DFT results

LiInO2 (I41/amd) was studied in r²SCAN, where its ion-clamped dielectric constant (r²SCAN) equals 3.97. Within r²SCAN, Cl$_4$Sn (#14) is found to have an ion-clamped dielectric constant (r²SCAN) of 3.58. Within r²SCAN, IK (#194) is found to have an ion-clamped dielectric constant (r²SCAN) of 2.77. In experiments on IK (Fm-3m), the electronic permittivity is 2.64. Within r²SCAN, palmierite-type Ba$_3$O$_8$P$_2$ is found to have an ion-clamped dielectric constant (r²SCAN) of 3.11. H$_6$PtRb$_2$ (#225) was studied in r²SCAN, where its ion-clamped dielectric constant (r²SCAN) equals 2.61. Within r²SCAN, Cl$_4$Li$_2$Zn (#65) is found to have an ion-clamped dielectric constant (r²SCAN) of 3.01. Be$_2$O$_4$Si (#148) was studied in r²SCAN, where its ion-clamped dielectric constant (r²SCAN) equals 2.74. Cd2Sb2O7 (Fd-3m) was studied in r²SCAN, where its ion-clamped dielectric constant (r²SCAN) equals 4.20. BeN$_2$Si (#33) was studied in r²SCAN, where its ion-clamped dielectric constant (r²SCAN) equals 4.23. zinc-blende SZn was studied in r²SCAN, where its ion-clamped dielectric constant (r²SCAN) equals 5.43. Experiment gives SZn (F-43m) an electronic permittivity of 5.13 (cubic). Within r²SCAN, KO$_4$SrV (#62) is found to have an ion-clamped dielectric constant (r²SCAN) of 3.17. Within r²SCAN, AgNa$_3$O$_2$ (#72) is found to have an ion-clamped dielectric constant (r²SCAN) of 3.74. TlPb2F7 (C2/m) was studied in r²SCAN, where its ion-clamped dielectric constant (r²SCAN) equals 3.19. α-HfIN was studied in r²SCAN, where its ion-clamped dielectric constant (r²SCAN) equals 5.56. Within r²SCAN, Br$_2$Pb (#164) is found to have an ion-clamped dielectric constant (r²SCAN) of 4.51. Within r²SCAN, AlO$_3$Sc (#194) is found to have an ion-clamped dielectric constant (r²SCAN) of 3.76. sulvanite-type Cu$_3$Se$_4$V was studied in r²SCAN, where its ion-clamped dielectric constant (r²SCAN) equals 7.75. Within r²SCAN, NaLiBa2V2O8 (P-3m1) is found to have an ion-clamped dielectric constant (r²SCAN) of 3.34. Within r²SCAN, LaLuO2Br2 (Pmma) is found to have an ion-clamped dielectric constant (r²SCAN) of 3.96. CaIO$_2$Sb (#11) was studied in r²SCAN, where its ion-clamped dielectric constant (r²SCAN) equals 4.37. CuHgIO$_6$ (#12) was studied in r²SCAN, where its ion-clamped dielectric constant (r²SCAN) equals 4.59. β-O$_8$P$_2$Pb$_3$ was studied in r²SCAN, where its ion-clamped dielectric constant (r²SCAN) equals 4.30. CsO$_2$Sb (#15) was studied in r²SCAN, where its ion-clamped dielectric constant (r²SCAN) equals 3.49. O$_2$Pb (#164) was studied in r²SCAN, where its ion-clamped dielectric constant (r²SCAN) equals 6.36. In the lab, O2Pb (rutile type, P42/mnm) shows an electronic permittivity of 6.76 (from n squared).